{"formula": "Pd7P3", "sg": "R-3", "case": "r²SCAN geometry", "xc": "r2SCAN + Boltzmann transport with a constant relaxation time", "remark": "this method missed its lab check on Hall coefficients for a constant mean free path; the mean Hall coefficient's sign depends on the scattering that is assumed", "ordinary RH at 295 K (H ∥ a, low-field limit, negative if electron-like) [×10⁻¹⁰ m³/C]": -5.18, "ordinary weak-field Hall coefficient at 295 K with the field along the c axis (negative for electron-like carriers) [×10⁻¹⁰ m³/C]": -2.94, "direction-averaged initial slope dρ_H/dB of the ordinary Hall resistivity at 295 K (negative if electron-like) [×10⁻¹⁰ m³/C]": -4.43}